DFT results

We ran r2SCAN meta-GGA on HfSiO₄ (hafnium(IV) silicate) [Cmmm, orthorhombic] (at a pressure of 3 GPa) and found that its hole mass (harmonic mean over directions) is 1.640 m_e. We ran r2SCAN meta-GGA on Ta₂O₅ (tantalum(V) oxide) [Cmmm, orthorhombic] (-1.5% uniaxial strain parallel to [100]) and found that its hole mass (harmonic mean over directions) is 2.208 m_e. We ran DFT (PBE) on BiSbTe₃ [C2, monoclinic] (remark: doubtful) and found that its hole mass (harmonic mean over directions) is 0.463 m_e. Experimentally, BiSbTe3 (R-3m) has a hole mass of 0.14 m_e (single crystal, cyclotron mass, field normal to sample surface, p-type metallic sample, Shubnikov-de Haas oscillations). When Ga₅Al₃N₈ [Cm, monoclinic] (+2.4% biaxial strain in (001), no Poisson relaxation) is calculated with DFT (PBE), the hole mass (harmonic mean over directions) is 0.488 m_e, the energy relative to the unstrained cell is 17.34 meV/atom and the mean in-plane stress, positive in tension is 9.840 GPa. When rock-salt MgS [Fm-3m] is calculated with r2SCAN meta-GGA, the hole mass (harmonic mean over directions) is 0.526 m_e and the melting point is 2080 K. Measurements on it find a melting point of 2226 °C. When titanium(IV) oxide(B) [C2/m, monoclinic] (+2.4% (001) biaxial strain) is calculated with DFT-LDA (remark: doubtful), the hole mass (harmonic mean over directions) is 4.259 m_e. As measured, unstrained TiO2 (anatase, I41/amd) has a hole mass of 0.8 m_e (298 K). When NaNbO3 [R3m] is calculated with rSCAN (remark: doubtful), the hole mass (harmonic mean over directions) is 1.645 m_e. When cubic caesium tin bromide [Pm3̄m, cubic] (+0.5% (110) biaxial strain) is calculated with DFT-LDA (remark: doubtful: the gap is so narrow that the bands may be inverted), the hole mass (harmonic mean over directions) is 0.029 m_e. When SnSi₂CO₈ [P4̄m2, tetragonal] is calculated with SCAN (remark: doubtful), the hole mass (harmonic mean over directions) is 2.132 m_e. When InGaO₃ [Cm, monoclinic] is calculated with DFT (PBEsol), the hole mass (harmonic mean over directions) is 1.894 m_e. When Zr₃HfO₈ [Pmm2, orthorhombic] is calculated with DFT (PBEsol) (remark: doubtful), the hole mass (harmonic mean over directions) is 1.731 m_e. We ran WC on Ga3Al4PAs6 [Cm] and found that its hole mass (harmonic mean over directions) is 0.167 m_e.